Calculated properties

Calculations on Mg on Si's site next to P on Si's site in 4H-SiC (P63mc) (4H polytype, charge +1, C1 symmetry, atom: the defect's P, with 4 C as neighbours) with PBEsol at r2SCAN's lattice yield an Einstein frequency along the stiffest axis (all other atoms fixed) of 552 cm-1.

With HSE06, we obtain for the Hg_{Si} defect in zinc-blende SiGe (an ordered alloy, charge +1, spin 3/2, about Td symmetry, nucleus: Ge with 4 Si at 2.40 Å, 6.08 Å from the atom with the most spin, mean of 12 alike) (remark: the ground state is unsure; probably depends on the cell's size; sensitive to the k-mesh; the isotropic part lacks core polarization) a ⁷³Ge isotropic HF parameter a of -1.35 MHz and a ⁷³Ge dipolar hyperfine constant T (A∥ = a_iso + 2T) of -0.74 MHz.

With RPBE on rescaled rev-vdW-DF2 geometries, we obtain for Ir substituting for one Si atom at a depth of 4.5 Å in Mo/Si-terminated tetragonal MoSi₂(110) (remark: the same calculation in rev-vdW-DF2 missed its lab check on pure metals) an E_f(Ir_Si) with respect to solid Ir and Si of 2.73 eV.

With r2SCAN, we obtain for Sn (I41/amd) (white-tin-type structure, in shear on (110) along [001], other stresses relaxed) a strain perpendicular to the slip plane at a shear strain of 1.4% of 0.0 %, a strain perpendicular to the slip plane at a shear strain of 3.5% of 0.1 % and a strain perpendicular to the slip plane at a shear strain of 7% of 0.2 %.

With ωB97M-V/SMD//B3LYP-D4, we obtain for aqueous Ga-As scission with HF as the etching species (Ga(OH)₂(H₂O)-AsH₂ cluster for GaAs) (1 M etchant, 4 more waters treated explicitly, bond from the metal to the incoming group forms first) (remark: this method missed its lab check; includes the metal's uptake of water; the metal may hold too few waters) a G_rel of the reactant complex (RC) at 25 °C, with the infinitely separated reactants set to zero of -7.4 kJ/mol, a ΔG‡(TS1) vs. separated reactants (Ga–F formation, 25 °C) of 23.1 kJ/mol, a free energy of intermediate 1 (bond not yet cleaved, new ligand other than water bound to the metal) at 25 °C with respect to the separated reactants of -31.1 kJ/mol, a free energy of the hydrogen-transfer transition state TS2 with respect to the isolated reactants at 25 °C of 50.5 kJ/mol, a G(INT2) − G(separated reactants) at 25 °C (bond intact, new non-aqua ligand on the metal) of 0.8 kJ/mol and a free energy of the product complex with respect to the isolated reactants at 25 °C of -15.0 kJ/mol.

With transition-state theory on RPBE with PBEsol's prefactor, we obtain for a single niobium adatom at a close-packed step of V(110) (remark: the same calculation in r2SCAN+rVV10 missed its lab check on barriers; the program warned about an electronic state) a hopping rate per path along the step edge, at its foot, at 25 °C of 6.1e+08 s⁻¹, a hopping rate per path along the step edge, at its foot, at 100 °C of 3.2e+09 s⁻¹, a hopping rate per path along the step edge, at its foot, at 250 °C of 2.1e+10 s⁻¹ and a hopping rate per path along the step edge, at its foot, at 400 °C of 6e+10 s⁻¹.

With rev-vdW-DF2, we obtain for the surface dissociation step CH₃OH* + * → CH₃O* + H* on Si/Ti-terminated Ti₅Si₃(0001) (remark: not checked against measurements; the program warned about an electronic state) a surface reaction energy ΔE, each adsorbate in its own cell of -2.92 eV.

Calculations on the aqueous cleavage of the Si-Si bond of Si(OH)3-SiH2CH3 (a cluster model of carbon-doped silicon) by HF (extra explicit waters: 3, etchant: 1 M, mechanism: associative) with ωB97M-V/SMD//B3LYP-D4 (remark: this method missed its lab check) yield a ΔE‡_elec(gas) contribution to ΔG‡ (25 °C) of 84.2 kJ/mol, a continuum solvation contribution to the Gibbs energy of activation at 25 °C of -36.0 kJ/mol, a ZPE contribution to ΔG‡ at 25 °C of 4.2 kJ/mol, a thermal enthalpy contribution to ΔG‡ at 25 °C of -1.1 kJ/mol and an entropic component of the activation free energy (−TΔS, 25 °C) of 51.1 kJ/mol.

With r2SCAN+rVV10 on r2SCAN geometries, we obtain for an extra Ni atom in borophosphosilicate glass at a 3:2:14 ratio of B to P to Si (charge state q = +2, electron chemical potential at midgap, average over the cells' most stable sites) (remark: not checked against measurements; the glass is a bond-switching model) a solution energy with bulk nickel as the reference state of 3.05 eV and a solution energy with a gas-phase Ni atom as reference of -1.80 eV.

Calculations on gaseous ZrH(iPr)3 (name: hydridotriisopropylzirconium) with binary-encounter-Bethe (BEB) theory on G0W0 levels//ωB97X-D3(BJ) (remark: not checked against measurements) yield an electron-impact ionisation rate coefficient for Maxwellian electrons at kT = 2 eV of 1.6e-15 m³/s, an electron-impact ionisation rate coefficient for Maxwellian electrons at kT = 3 eV of 1e-14 m³/s, an electron-impact ionisation rate coefficient for Maxwellian electrons at kT = 5 eV of 5.7e-14 m³/s and an electron-impact ionisation rate coefficient for Maxwellian electrons at kT = 10 eV of 2.6e-13 m³/s.

Calculations on an O atom (bonded to 2 Si at 1.63 Å and 1 Hf at 2.79 Å; 4.2 Å from the defect's centre; 1.7 Å into the amorphous SiO2 from the interface) at an O vacancy (charge +2; 0.6 Å into the amorphous SiO2 from the interface) in a stack of monoclinic HfO2(001) on amorphous SiO2 with HSE06 ΔSCF (remark: atoms' shifts narrowly missed their lab check; one small model of the interface; includes this model's interface dipole) yield an O 1s CLS vs. the average BE in the defect-free m-HfO₂ interior of 2.40 eV.

Calculations on a Si dangling bond (backed by two Si and one O) with added O near the interface of SiO2 on Si0.75Ge0.25(001) strained to Si (d_int = 0.8 Å (in Si₀.₇₅Ge₀.₂₅, from interface #2)) with HSE06 (remark: one site in one model; the site was built around H, so may be tight; a lower structure may be missing; the passivant also bonds to other atoms; not checked against measurements) yield an E_pass (vs. O₂ molecules, E_F at Si₀.₇₅Ge₀.₂₅ midgap, exothermic if negative) of -3.39 eV and a passivation reaction energy (negative if exothermic) from H2O, releasing H2 (Fermi level at mid-gap of Si0.75Ge0.25) of -0.78 eV.